DFT results

Compound; System; Method; Remark; Result
Co grain-boundary diffusion in the Σ = 11 (113)[1-10] symmetric tilt GB of FCC Ir; -; DFT (r2SCAN); this method missed its lab check; "Q along [1-10] (formation + migration) 2.76 eV; Q along [33-2] (formation + migration) 3.87 eV; activation energy in the easiest direction minus the bulk value -1.31 eV; minimum Q_gb plus segregation energy, relative to lattice diffusion -1.43 eV"
Al(111) (clean surface); Zn atom (bonded to 7 Al of the surface) of the adsorbed product of the step ZnEt* → Zn* + Et* (earlier: ZnEt2 dissociates at its bond to Et), surface coverage 0.91 nm⁻²; r²SCAN on r²SCAN+rVV10 geometries; the product may have lower forms; "ground-state Bader charge of Zn -1.20 e; q_Bader(Zn) with the core hole (hole charge included) -1.42 e; adsorbate Bader electron gain in the core-hole state (overstates charge transfer) 1.21"
adsorbed CH2CH2I on Ru(0001) with preadsorbed CH2CHCH2 at 2.9 per nm²; A = 1.02 nm²; rev-vdW-DF2; an adsorbed state may be short-lived; "minimum adsorbate–surface C–Ru distance 2.21 Å; minimum adsorbate–surface I–Ru distance 2.68 Å; longest intra-adsorbate C-H bond length 1.11 Å; length of the C–C bond in the adsorbed state 1.48 Å; C–I bond length in the adsorbate 2.31 Å"
O-site vacancy in an amorphous InGaZnO4 model cooled at 3 K/ps; per-site values, averaged; r²SCAN + transition-state theory; "a learned potential made the glass; not checked against measurements"; "log10 rate constant (s⁻¹) at 100 °C for the lowest-barrier vacancy migration step, q = +2 3.4; log10 rate constant (s⁻¹) at 250 °C for the lowest-barrier vacancy migration step, q = +2 6.2; log10 rate constant (s⁻¹) at 400 °C for the lowest-barrier vacancy migration step, q = +2 7.7"